| crystal | case | functional | remark | result |
|---|---|---|---|---|
| a-In–Ga–Zn–O with cation ratio In:Ga:Zn = 3:1:2 | O atom (bonded to 4 In; 2.67 Å from the defect) at an O vacancy (charge +2; the missing O was bonded to 2 In and 2 Zn; nearest metals Zn at 1.9 Å, In at 2.2 Å, In at 2.3 Å, Zn at 2.5 Å and In at 3.6 Å) | HSE06 on r2SCAN geometries | such values missed their lab check; a learned potential made the glass | oxygen-17 quadrupolar coupling C_Q -2.44 MHz |
| a-In–Ga–Zn–O with cation ratio In:Ga:Zn = 1:3:6 | O atom (bonded to 2 In and 2 Zn; 2.89 Å from the defect) at an O vacancy (charge 0; the missing O was bonded to 1 In and 2 Zn; nearest metals Zn at 1.6 Å, Zn at 1.7 Å, In at 1.9 Å, Zn at 3.0 Å and Zn at 3.0 Å) | HSE06 on r2SCAN geometries | such values missed their lab check; a learned potential made the glass | oxygen-17 quadrupolar coupling C_Q -3.27 MHz |
| the reaction MoNF* + H* → MoN* + HF* on Mo/N-terminated β-Mo2N(001) | - | harmonic transition-state theory on rev-vdW-DF2 | this method missed its lab check on barriers; the saddle is only one stage's, and another may be higher; DFT didn't follow the whole path | log10 of the forward rate coefficient in s⁻¹ per surface site at 200 °C, for unit coverages of the reactants -10.8; log10 of the forward rate coefficient in s⁻¹ per surface site at 300 °C, for unit coverages of the reactants -6.5; log10 of the forward rate coefficient in s⁻¹ per surface site at 400 °C, for unit coverages of the reactants -3.6; common logarithm of the rate constant of the back reaction in s⁻¹ per site, at 300 °C and unit coverages 12.5 |
| Cl on O's site in a stack of monoclinic HfO2(010) between TiN(001) electrodes | N = 9.4×10¹³ cm⁻², m-HfO2 site coordinated to 3 Hf, 10.3 Å from the electrode's outermost plane at interface 1 | DFT (r2SCAN) | one site in one model; not checked against measurements | formation energy at the Fermi energy of the electrode, using Cl2 and O2 molecules as chemical potential references 5.88 eV |
| OH-terminated m-ZrO2(-111) (4.5 bridging OH nm⁻²) | surface Zr atom (bonded to 6 O, and to O of the adsorbate; 1.8 Å below the adsorbate-free surface's top heavy atom) beside reacted acetylacetone (enol) (split into C5H7O2 (on Zr) and H (on O)), coverage 0.75 × 10¹⁴ cm⁻² | PBEsol ΔSCF on r2SCAN+rVV10 geometries | its lab check passed, but had no case like this; its calibration, in a metal, may not carry over; other products may be lower; less sure for a transition metal in a compound | zirconium 3d5/2 ionisation energy referred to the adsorbate-free surface's vacuum level after calibration against a single measured line 185.90 eV |
| hydroxylated bixbyite In2O3(111) [3.4 bridging OH nm⁻², 0.6 OH nm⁻² → F] | lateral cell area of 1.78 nm² | r2SCAN+rVV10 | from a provisional projection | mean ICOHP per F-In bond, added F with 2 In neighbors -2.84 eV; average F–In ICOBI of added F atoms coordinated to 2 In 0.30 |
| gas-phase reaction AlHEt2 → AlEt2 + H | - | a collision-limit estimate on ωB97M-V//PBE0-D3(BJ) | not checked against measurements | log₁₀ of the upper-bound high-pressure-limit rate coefficient in s⁻¹ at 200 °C -23.6; log₁₀ of the upper-bound high-pressure-limit rate coefficient in s⁻¹ at 300 °C -16.7; log₁₀ of the upper-bound high-pressure-limit rate coefficient in s⁻¹ at 400 °C -11.8 |
| a-InGaZnO4 | O atom (neighbours Ga at 1.88 Å (which has 4 O), Zn at 1.98 Å (4 O), Zn at 2.05 Å (3 O), In at 2.42 Å (5 O); 2.87 Å from the defect) at an O vacancy (charge +1; the missing O was bonded to 1 In and 3 Zn; nearest metals Zn at 1.9 Å, Zn at 2.1 Å, In at 2.1 Å, Zn at 2.5 Å and Ga at 3.3 Å) | LAK on r2SCAN geometries | a learned potential made the glass; it may ionize in a larger cell; this form is never the stable one in HSE06 | integrated s spin density within the atom's PAW sphere 0.014 electrons; p contribution to the atom's net spin in its projector augmented-wave (PAW) sphere 0.045 electrons |